Calculated properties

crystal, space group, case, method, remark, result
tetragonal Tl2ZnF4(001) surface, I4/mmm, slab thickness = 6.9 Å, HLE16, -, ionization potential 7.46 eV
monoclinic Ni5S5O3, Cm, -, DFT (PBEsol), doubtful: the cell and its end members may not have kept one structure, energy of mixing from Ni5O8 and Ni5S8 in the C2/m structure 84.36 meV/atom
trigonal Ga3BN2P2, P3m1, "neutral Vac_B, supercell of 32 atoms", r2SCAN meta-GGA, doubtful: the result may have an error that comes from the set-up or the analysis, mean outward shift of the defect site's first shell of neighbours 0.212 Å
rhombohedral Sc4Pd2AgIn, R-3m, -, HSE06 hybrid DFT, -, calculated band gap 0.00 eV
monoclinic CuAsF5, C2/c, -, rVV10, not the ground state, volume 13.6 Å³ per atom
monoclinic LaPt3Sn, P2, "Bi_Sn, 1 out of 6", HISS, -, density of states within about 0.4 eV of the Fermi level 0.335 states/eV per atom
monoclinic MgPb4Se5(100) surface, C2/m, slab thickness = 12.2 Å, r2SCAN meta-GGA, -, electron affinity 3.29 eV
Mn2FeCo, I-4m2, "(100) surface, 3.5 Å film", r2SCAN meta-GGA, -, density of states within about 0.2 eV of the Fermi level 0.757 states/eV per atom; spin polarisation near the Fermi level -50.53 %; largest spin moment on one atom 4.011 μB
trigonal MgLa3Al2, P-3m1, -, DFT (PBEsol), -, energy of formation -0.27 eV per atom
LiMg2ScTe4, Fmm2, -, DFT (PBEsol), doubtful: a label or description may not fit the structure that was computed, lattice constant a 9.084 Å; lattice constant b 9.087 Å
HfV2P, Cmcm, "(100) surface, 6.7 Å film", HISS, doubtful: it includes the strain energy of another functional's geometry, surface energy 2.78 J/m²
tetragonal RuPtAl2, P4/mmm, "neutral Vac_Al, supercell of 32 atoms", HSE06 hybrid DFT, -, density of states within about 0.4 eV of the Fermi level 0.139 states/eV per atom
L12 NbIr3, -, "Si_Ir, 1 out of 24", r2SCAN meta-GGA, -, lattice constant a 3.897 Å; mean distance from the doped site to its 12 nearest neighbours 2.759 Å; change in volume per atom -0.176 %
Ta2WMoS8, P3m1, "Cl substituting for S (site 6 of 8), 1 in 32", r2SCAN+D3(BJ), "doubtful: the cells may differ in a second way, such as a distortion that only some of them made, so their differences needn't come from the stated change", density of states within about 0.4 eV of the Fermi level 0.349 states/eV per atom
tetragonal HfZr2Ga2, P4/mbm, -, HSE06 hybrid DFT, -, shear modulus (Hill average) 76.99 GPa; Young's modulus (Hill average) 190.7 GPa; elastic constant C11 215.0 GPa; elastic constant C12 73.94 GPa; elastic constant C13 89.69 GPa; elastic constant C33 161.2 GPa
monoclinic Ge2Si, P2/m, -, r2SCAN meta-GGA, -, volume 21.8 Å³ per atom